First-principles data

Formula  Symmetry  System  Theory  Remark  Result
ReWS4  No. 187  -  rev-vdW-DF2  -  density of states within about 0.2 eV of the Fermi energy 0.628 states/eV per atom
W2CuLi2O8  No. 2  +1.5% [100] uniaxial strain  DFT (PBE)  doubtful  directional harmonic mean hole mass ⟨1/mh*⟩⁻¹ 1.621 m_e
ordered BaAgP0.5As0.5  No. 187  -  SevenNet-0 (machine-learned potential)  -  lowest optical phonon frequency at Γ (imaginary shown as negative) 54.44 1/cm
ordered AlAs0.75Sb0.25  No. 25  -  DFT (PBE)  -  polycrystalline transverse sound velocity 3.162 km/s; Debye temperature from elastic constants 356.4 K
SnSi2O6  No. 21  under 2.5 GPa pressure  r2SCAN meta-GGA  -  lattice constant a 5.166 Å; b-axis length 9.379 Å; lattice constant c 5.836 Å; crystallographic density Dx 3.182 g/cc; mean nearest-neighbour (NN) spacing 1.639 Å
InCu2ScO4  No. 12  -  SevenNet-l3i5 (machine-learned potential)  -  bulk modulus K 124 GPa
Ba2LaTaO6  P4/mmm  -  SevenNet-l3i5 (machine-learned potential)  -  volume per atom 16.9 Å³/atom
ordered Hf0.5Zr0.25Ti0.25Se2  No. 164  -  rev-vdW-DF2  -  density of states within about 0.4 eV of the Fermi energy 0.213 states/eV per atom